According to HSE06 + transition-state theory with a kT/h prefactor, a Si dangling bond with three Si back-bonds near the SiO₂/Si₀.₇₅Ge₀.₂₅(001) interface, the Si₀.₇₅Ge₀.₂₅ strained to Si (0.8 Å into the Si0.75Ge0.25 from interface 2, total charge -1, reaction: Si-H + H in a bond of the channel → bare Si + H2) (remark: one path at one site in one model; the bonds that change differ from those named; the products have a lower arrangement; this method missed its lab check) has a common logarithm of the zero-point-corrected back-reaction rate in s⁻¹ at 125 °C of 7.8 and a common logarithm of the zero-point-corrected back-reaction rate in s⁻¹ at 400 °C of 10.1.

At the RPBE//rev-vdW-DF2 level, the CH₃N(CH₂)CH₂CHN(C)CH₃ adsorbate on the Al/Co-terminated CoAl(110) facet (remark: the same calculation in rev-vdW-DF2 missed its lab check) shows an energy of formation from CH₄(g), NH₃(g) and H₂(g) of 8.67 eV.

According to PBE0-D3(BJ), the gas-phase reaction Si3H8 → SiH3SiH + SiH4 has a reaction enthalpy ΔrH at T = 298 K of 247.0 kJ mol⁻¹ and an entropy of reaction at 298 K and 1 bar of 147 J/(mol K).

At the ωB97X-D3(BJ) level, the pre-reaction complex of the gas-phase ligand exchange MoCl₄ + SiH₂Cl₂ → MoHCl₃ + SiHCl₃ (in the S = 1 spin state) shows a r_Mo–Cl (bond cleaved in the reaction) of 2.25 Å, a Mayer bond order (MBO) of the Mo–Cl bond cleaved during the reaction of 1.03, a r_Si–H (bond cleaved in the reaction) of 1.47 Å, a Mayer bond order (MBO) of the Si–H bond cleaved during the reaction of 0.95, a Mo-H bond distance (bond that forms during the reaction) of 3.51 Å and a molybdenum-hydrogen bond order from Mayer analysis for the bond that the reaction forms of 0.00.

According to ωB97X-D3(BJ), the transition state of the gas-phase ligand exchange Ir(acac)(CO)2 + SiH2Cl2 → IrCl(CO)2 + SiH2ClOC(CH3)(CHC(CH3)(O)) (singlet path, step 2 of 2; acac: acetylacetonate) has a r_Ir–O (bond cleaved in the reaction) of 2.10 Å, a Mayer bond order (MBO) of the Ir–O bond cleaved during the reaction of 0.34, a r_Si–Cl (bond cleaved in the reaction) of 2.32 Å, a Mayer bond order (MBO) of the Si–Cl bond cleaved during the reaction of 0.67, an Ir-Cl bond distance (bond that forms during the reaction) of 2.40 Å and an iridium-chlorine bond order from Mayer analysis for the bond that the reaction forms of 0.49.

According to harmonic transition-state theory on rev-vdW-DF2, the reaction Ru(CH3C(CH)CHC(CH2)CH3)* → Ru* + CH3C(CH)CHC(CH2)CH3* on Ru(10-15) (remark: this method missed its lab check on barriers; the barrier may be far too high, as the path may not begin at the reactant's lowest pose) has a log10(kf/s⁻¹) at 200 °C of -1.4, a log10(kf/s⁻¹) at 300 °C of 1.2, a log10(kf/s⁻¹) at 400 °C of 3.1 and a lg(k_rev/s⁻¹) at 300 °C, site-normalised, unit coverages of 5.0.

According to HSE06 + one-dimensional multiphonon theory, the Si self-interstitial (Siᵢ) in 4H-SiC (P6₃mc, #186) (spin state with total moment 0 μB for defect charge +4 and 1 μB for defect charge +3, metastable form of the defect at charge +3) (remark: one charge is never the lowest (negative U); an unsure charge correction; from an extrapolated curve; other routes probably dominate; such values missed their lab check badly, and real capture can be far faster) has a direct non-radiative multiphonon capture cross-section for electrons at 300 K, defect initially in charge state +4 of 1.7e-18 cm², a direct non-radiative multiphonon capture cross-section for electrons at 150 K, defect initially in charge state +4 of 2.3e-18 cm², a direct non-radiative multiphonon capture cross-section for electrons at 450 K, defect initially in charge state +4 of 2.4e-18 cm², a Cn (300 K, direct multiphonon capture, defect charge q = +4 before capture) of 3.3e-11 cm³/s and an Eσ for electron capture near 300 K, initial charge state q = +4 of 0.01 eV.

According to r2SCAN, the recoil ejection of H from the surface of α-cristobalite SiO2(101) with 2.4 OSiMe3 and 2.4 OH per nm² (kick along the outward normal to the H atom, which has 1 H-C bond to the surface and is outermost, 1.63 nm² cell at 0 K) has a bond length d_H–C to the substrate before the impulse of 1.10 Å, a net Bader charge of the kicked hydrogen atom prior to recoil of 0.01 e and an average Bader charge on the bonded C neighbours prior to recoil of -0.78 e.

According to ωB97M(2)//PBE0-D3(BJ), the gas-phase reaction P(NMe2)3 + H2O → P(NMe2)2(OH) + HNMe2 (remark: not checked against measurements; the barrier from the reactants' complex may be much higher) has an apparent enthalpy barrier of the single step at 298 K, relative to infinitely separated reactants of 121.3 kJ mol⁻¹.

According to rev-vdW-DF2, SiH₂CH₃ on the Si-terminated (101̄2) surface of NbSi₂ (remark: this method missed its lab check) has an energy of formation from CH₄(g), SiH₄(g) and H₂(g) of -0.85 eV.

According to r2SCAN, the Σ3 (110) twist grain boundary in diamond-cubic Ge (remark: not checked against measurements) has a work of separation of 1.83 J/m2.

At the one-shot HSE06 on r²SCAN+rVV10 orbitals and geometries level, an isolated ZnO(110) slab of 10 cation planes built from the B1 (Fm-3m) phase (bare surfaces) (remark: not checked against measurements) shows a surface energy per unit area (mean of both faces) of 1.6 J/m2, a relative energy (bulk P63mc wurtzite taken as zero) of 518.3 meV per cation and an energy of the crystal that it was cut from relative to the bulk wurtzite (P63mc) phase of 256.7 meV per cation.

At the HSE06-D3(BJ)//r²SCAN+rVV10 level, the etch step (*Ge)(*Si)(*SiH)SiH + HCl(g) → (*Ge)(*Si)SiHCl + *SiH2 (HCl breaking the Si-Si dimer bond; Ge in place of one of the site's Si neighbours) on dimer-reconstructed Si(100)-(2×1) surface with each dimer atom capped by one H (1.18 nm² surface cell) (remark: not checked against measurements) shows a pre-reaction adsorption energy, negative for a bound state of -0.18 eV and an energy of the product relative to the separated reactants of -0.95 eV.

According to r2SCAN, the tetragonal P42/nmc phase of Hf₀.₅Zr₀.₅O₂ with Al (12.5% of cation sites) and Ce (6.25% of cation sites), charge-balanced by vacancies on 3.12% of the O sublattice (cell and ions relaxed to zero stress, single Hf₁₃Zr₁₃Al₄Ce₂O₆₂ SQS cell) (remark: not checked against measurements; the tetragonal cell is distorted, and is tetragonal only on average) has a calculated VBM–CBM gap (counting any defect levels) of 2.3 eV.

At the rev-vdW-DF2//r²SCAN+rVV10 level, the reaction AcOH → OAc* + H* (by O-H scission; AcOH = acetic acid) on bare W(110) surface (1.13 nm² supercell) (remark: r2SCAN+rVV10 missed its lab check on barriers; the adsorbed molecule has a nearly broken bond) shows an Ea from the adsorbed state of 0.86 eV.

According to RPBE//rev-vdW-DF2, Al(N(CH₃)₂)(C₂H₅) bound to the Al termination of γ-TiAl(110) (remark: the same calculation in rev-vdW-DF2 missed its lab check) has a formation energy relative to Al(s), CH₄(g), NH₃(g) and H₂(g) of 2.73 eV.

At the r²SCAN with semicore states level, an In atom (bonded to 6 O at 2.10 to 2.28 Å) in reduced-density amorphous InGaZnO₄ (ρ = 5.53 g cm⁻³) (quenched, defect-free, sample ID 8) (remark: such values missed their lab check, which had only other elements; a learned potential made the glass) shows a ¹¹⁵In C_Q of -136 MHz.

At the LC-ωPBE-D3(BJ)/SMD//B3LYP-D4 level, the aqueous Ga(OH)F(H₂O)-OGa(OH)₂(H₂O) + F⁻ reaction (Ga–O cleavage, Ga₂O₃ cluster model) (3 extra explicit H2O, [etchant] = 1 M, incoming ligand coordinates to the metal first) (remark: this method missed its lab check; the metal has fewer neighbors than in many solids, so may react far more easily than its film; the metal may hold too few waters; ωB97M-V's barriers on metals are below measured ones; forms with a further bridge, which can be much lower, were left out) shows an activation free energy at 25 °C (largest rise from the reactants or any earlier minimum) of 24.9 kJ mol⁻¹ and a per-bond log10 TST rate (rate in s⁻¹) for 1 M etchant at T = 25 °C of 8.4.

At the r2SCAN level, a Zn atom (bonded to 4 O; 3.66 Å from the defect) at interstitial H (charge +1; as a hydroxyl; nearest metals Zn at 2.4 Å, Zn at 2.5 Å, Zn at 2.7 Å, Ga at 2.9 Å and In at 2.9 Å) in amorphous oxide with a metal composition of In:Ga:Zn = 1:3:6 (remark: such values missed their lab check; a learned potential made the glass) shows a C_Q(⁶⁷Zn) of 38.0 MHz and an asymmetry ηQ of the quadrupole coupling tensor of 0.51.

According to r²SCAN+rVV10, a free-standing rutile (P42/mnm) TiO₂(100) slab with 3 cation layers (bare surfaces) (remark: not checked against measurements) has an average bond length in cation layer 1 from the surface (averaged over both surfaces) of 1.895 Å and an average bond length in cation layer 2 from the surface (averaged over both surfaces) of 1.943 Å.

According to r²SCAN+rVV10, adsorbed MoO₂Cl₂ on the Si₀.₅Ge₀.₅(100)-2×1 surface with singly H-terminated dimers (one H per dimer atom) (coverage 0.82 per nm², reacted: split into MoOHCl2 (with H from the surface, on Ge) and O (on Si), 1 Mo-O bond opened) (remark: not checked against measurements; one random arrangement of the alloy; other products may be lower) has a reactive adsorption energy E_ads vs. gas-phase adsorbate (more negative = stronger binding) of -1.14 eV.

At the LDA level, perovskite SrHfO₃ with 1 Y_Hf and 1 Nb_Hf substitutions in 8 formula units (lowest arrangement found, stress-free, space group P-1, pseudocubic axes a ≤ b ≤ c, single domain at 0 K and fixed strain) (remark: not checked against measurements) shows a differential permittivity along a averaged over fields from −1 to +1 MV/cm of 41.7, a ΔPa at E = 1 MV/cm of 3.60 μC/cm² and an energy stored per unit volume at 1 MV/cm in the a direction of 1.78 J/cm³.

According to rev-vdW-DF2, cleavage of hydrogen from surface-bound SiHI₂, with SiI₂ and H both staying adsorbed, on NiSi₂(111) terminated by silicon (remark: this method missed its lab check; a reactant or product has no intact minimum) has a forward activation barrier from the adsorbed reactant of 0.66 eV.

According to DD-PBE0, the chlorine-on-oxygen substitutional defect in amorphous indium-gallium-zinc oxide (In:Ga:Zn molar ratio of 1:1:2) (O position with first-shell Zn at 1.97, 2.07 Å and In at 2.13, 2.29 Å in the undefected host, EF at the CB minimum, (1/2)Cl₂ and (1/2)O₂ as energy references) (remark: a learned potential made the glass; not checked against measurements; one site in one model) has an E^f (q = +1) of 2.10 eV.